DFT results

1. B₂PSb (space group Pmc2₁, No. 26): r2SCAN formation energy 0.0 eV per atom
2. NiZrO₃ (space group R3̄, No. 148): PBEsol formation energy -2.2 eV per atom
3. Ag₄CuCl₅ (space group R3m, No. 160): HSE06 formation energy -0.6 eV per atom
4. Ca₈Te₃SeCl₈ (space group C2/m, No. 12): PBEsol formation energy -2.0 eV per atom